- sapphire (alumina), gallium-yttrium pair (Ga_Al–Y_Al), charge 0: r2SCAN meta-GGA (remark: such values missed their lab check, which had only other elements) Al 2p ΔBE (initial state, defective minus perfect crystal, 5-atom average at 2.9 Å from the defect center) -0.05 eV
- wurtzite AlN (space group P63mc), Mg on Al's site next to Zr on Al's site, charge 0: r2SCAN meta-GGA (remark: such values missed their lab check, which had only other elements) Al 2p ΔBE (initial state, defective minus perfect crystal, 2-atom average at 2.7 Å from the defect center) -0.07 eV, initial-state Al 2p core-level binding energy shift relative to the pristine crystal for an atom 3.4 Å from the defect center -0.23 eV, initial-state Al 2p core-level binding energy shift relative to the pristine crystal for an atom 3.7 Å from the defect center 0.10 eV, Al 2p ΔBE (initial state, defective minus perfect crystal, 2-atom average at 4.1 Å from the defect center) -0.29 eV, Al 2p ΔBE (initial state, defective minus perfect crystal, 2-atom average at 4.3 Å from the defect center) -0.23 eV